Task: estimate the MACE-MPA-0 (machine-learned potential) result for Zr5Cu3 [P4/mmm] (+1.5% biaxial strain in the (001) plane).
Answer: strain energy per atom 2.613 meV atom⁻¹ and avg. in-plane stress (+ = tension) 1.531 GPa

Q: What does SOGGA11 give for tetragonal Ge$_3$Se$_5$Sn$_3$Te [P4mm] ((001) in-plane biaxial strain of +1.6%)?
A: The strain energy per atom is 6.821 meV atom⁻¹ and the avg. in-plane stress (+ = tension) is 3.012 GPa.

Task: estimate the hybrid DFT (HSE06) result for rhombohedral Co$_4$MnTe$_6$ [R$\bar{3}$] ((0001) in-plane biaxial strain of -1%) (remark: not the ground state; doubtful).
Answer: strain energy per atom 1.451 meV atom⁻¹ and avg. in-plane stress (+ = tension) -1.002 GPa

Task: estimate the DFT (r2SCAN) result for orthorhombic Cu$_2$Lu$_2$PbS$_6$Sr [Amm2] ([100] axis strained by +1.5%, remaining dimensions unchanged).
Answer: strain energy per atom 1.722 meV atom⁻¹ and applied uniaxial stress (σ > 0 for tension) 1.709 GPa

Q: What does MACE-MPA-0 (machine-learned potential) give for In$_2$Ni$_3$Se$_2$ shandite ((0001) in-plane biaxial strain of -1%)?
A: The strain energy per atom is 1.269 meV atom⁻¹ and the avg. in-plane stress (+ = tension) is -1.169 GPa.

Task: estimate the PET-MAD-S 1.6 (machine-learned potential) result for rhombohedral Al$_3$In$_2$P$_5$ [R3m] ((0001) in-plane biaxial strain of -1%).
Answer: strain energy per atom 2.142 meV atom⁻¹ and avg. in-plane stress (+ = tension) -1.597 GPa

Q: What does PBEsol+D3 give for cubic ZnO (zinc(II) oxide) [F$\bar{4}$3m] (sheared by +1.12% between the [110] and [001] axes)?
A: The strain energy per atom is 0.225 meV atom⁻¹ and the tangential stress is 0.495 GPa.

Q: What does HISS give for UMn2Ge2 [I4/mmm] (+3.6% biaxial strain in the (001) plane, other dimensions held) (remark: doubtful)?
A: The strain energy per atom is 25.75 meV atom⁻¹ and the avg. in-plane stress (+ = tension) is 5.396 GPa.

Q: What does PET-MAD-S 1.6 (machine-learned potential) give for orthorhombic CoFeMn$_2$ [Amm2] ((001) plane strained biaxially by +1%, remaining dimensions unchanged)?
A: The strain energy per atom is 3.806 meV atom⁻¹ and the avg. in-plane stress (+ = tension) is 5.867 GPa.

Task: estimate the OFR2 result for tetragonal Hf$_2$RuTi [P4/mmm] ((001) in-plane biaxial strain of +1.5%) (remark: doubtful).
Answer: strain energy per atom 5.657 meV atom⁻¹

Q: What does rev-vdW-DF2 give for Hf2Pt2S3Se5 [P3m1] (+1% uniaxial strain along [1-100])?
A: The strain energy per atom is 0.812 meV atom⁻¹ and the applied uniaxial stress (σ > 0 for tension) is 1.207 GPa.

Task: estimate the DFT (r2SCAN) result for cubic Au$_2$Pb [Fd$\bar{3}$m] ((001) plane strained biaxially by -1.5%, remaining dimensions unchanged).
Answer: strain energy per atom 6.923 meV atom⁻¹ and avg. in-plane stress (+ = tension) -3.518 GPa

Task: estimate the GFN1-xTB (tight binding) result for rhombohedral GaP (gallium(III) phosphide) [R$\bar{3}$m] (sheared by +4.5% between the [11$\bar{2}$0] and [1$\bar{1}$00] axes).
Answer: strain energy per atom 4.543 meV atom⁻¹ and tangential stress 1.397 GPa

Q: What does PBEsol+D3(BJ) give for SbSe2 [C2/m] (+2% biaxial strain in the (001) plane)?
A: The strain energy per atom is 7.061 meV atom⁻¹ and the avg. in-plane stress (+ = tension) is 2.288 GPa.

Q: What does PET-MAD-S 1.6 (machine-learned potential) give for tetragonal HfN$_5$Zr$_4$ [I4/mmm] ((001) in-plane biaxial strain of -2.4%)?
A: The strain energy per atom is 25.40 meV atom⁻¹ and the avg. in-plane stress (+ = tension) is -14.98 GPa.

Task: estimate the DFT (r2SCAN) result for orthorhombic FeGaIr$_2$PdTi$_2$Zn [I2$_1$2$_1$2$_1$] ([100] axis strained by +2.4%, remaining dimensions unchanged) (remark: doubtful).
Answer: strain energy per atom 7.184 meV atom⁻¹ and applied uniaxial stress (σ > 0 for tension) 5.893 GPa

Task: estimate the DFT (PBEsol) result for tetragonal GePb$_7$Sn$_8$ [P$\bar{4}$] ((110) in-plane biaxial strain of -0.8%) (remark: doubtful).
Answer: strain energy per atom 1.109 meV atom⁻¹

Q: What does DFT (r2SCAN) give for cubic Cl$_6$Cs$_2$NaYb [Fm$\bar{3}$m] ((001) plane strained biaxially by +2.4%, remaining dimensions unchanged) (remark: 4f levels left out)?
A: The strain energy per atom is 4.645 meV atom⁻¹ and the avg. in-plane stress (+ = tension) is 1.129 GPa.

Q: What does DFT (r2SCAN) give for TaCo2 [Fd-3m] (+1.5% biaxial strain in the (001) plane) (remark: doubtful)?
A: The strain energy per atom is 5.761 meV atom⁻¹ and the avg. in-plane stress (+ = tension) is 4.687 GPa.

Q: What does PET-MAD-S 1.6 (machine-learned potential) give for hexagonal NbS (niobium(II) sulfide) [P$\bar{6}$m2] ((10$\bar{1}$0) in-plane biaxial strain of -2%)?
A: The strain energy per atom is 12.12 meV atom⁻¹ and the avg. in-plane stress (+ = tension) is -6.200 GPa.

Task: estimate the MACE-MPA-0 (machine-learned potential) result for tetragonal AsCu$_3$Se$_4$ [I$\bar{4}$2m] ((110) in-plane biaxial strain of +1.5%).
Answer: strain energy per atom 2.342 meV atom⁻¹ and avg. in-plane stress (+ = tension) 1.114 GPa

Task: estimate the EAM (force field) result for hexagonal Al$_3$Co$_2$W$_3$ [P$\bar{6}$2m] ((11$\bar{2}$0) plane strained biaxially by +2.4%, remaining dimensions unchanged) (remark: doubtful: the cells may differ in a second way, such as a distortion that only some of them made, so their differences needn't come from the stated change).
Answer: strain energy per atom -54.18 meV atom⁻¹ and avg. in-plane stress (+ = tension) 8.242 GPa

Task: estimate the SevenNet-0 (machine-learned potential) result for orthorhombic VTe (vanadium monotelluride) [Cmcm] (ε_[100] = +2.4%, uniaxial) (remark: doubtful: it relaxed to a cell whose proportions differ from the given one's by over 8%).
Answer: strain energy per atom 2.433 meV atom⁻¹ and applied uniaxial stress (σ > 0 for tension) 1.543 GPa

Q: What does GFN1-xTB (tight binding) give for In4NP2As [Pm] (-2% biaxial strain in the (100) plane)?
A: The strain energy per atom is 7.171 meV atom⁻¹ and the avg. in-plane stress (+ = tension) is -2.353 GPa.

Q: What does PET-OMat-S (machine-learned potential) give for monoclinic BaO$_8$V$_3$ [C2/m] ((001) in-plane biaxial strain of +1%)?
A: The strain energy per atom is 0.881 meV atom⁻¹ and the avg. in-plane stress (+ = tension) is 0.856 GPa.

Q: What does hybrid DFT (HSE06) give for Ag8Ni [I4/mmm] (+3% biaxial strain in the (001) plane)?
A: The strain energy per atom is 5.239 meV atom⁻¹ and the avg. in-plane stress (+ = tension) is 1.698 GPa.

Q: What does EAM (force field) give for tetragonal NiTa$_3$W$_2$ [P4/mmm] (sheared by +4.5% between the [001] and [100] axes)?
A: The strain energy per atom is 10.81 meV atom⁻¹ and the tangential stress is 4.753 GPa.

Q: What does DFT (PBEsol) give for orthorhombic Cd$_3$MgS$_2$Se$_2$ [Cmmm] (ε_[010] = -0.5%, uniaxial)?
A: The strain energy per atom is 0.224 meV atom⁻¹ and the applied uniaxial stress (σ > 0 for tension) is -0.571 GPa.

Task: estimate the EAM (force field) result for PtAu5 [P-62m] (-1% uniaxial strain along [1-100]).
Answer: strain energy per atom 0.502 meV atom⁻¹ and applied uniaxial stress (σ > 0 for tension) -0.313 GPa

Q: What does DFT (r2SCAN) give for cubic C$_6$CoCs$_2$N$_6$Na [Fm$\bar{3}$m] ((001) plane strained biaxially by +3.6%, remaining dimensions unchanged)?
A: The strain energy per atom is 8.056 meV atom⁻¹ and the avg. in-plane stress (+ = tension) is 1.753 GPa.

Task: estimate the MACE-MPA-0 (machine-learned potential) result for Mo4AlRuN2 [P-6m2] (-1.5% uniaxial strain along [11-20]).
Answer: strain energy per atom 2.274 meV atom⁻¹ and applied uniaxial stress (σ > 0 for tension) -3.944 GPa

Q: What does PET-OMAD-S (machine-learned potential) give for tetragonal NbRh$_6$Ta [P4/mmm] ((001) in-plane biaxial strain of -4.5%)?
A: The strain energy per atom is 88.25 meV atom⁻¹ and the avg. in-plane stress (+ = tension) is -24.35 GPa.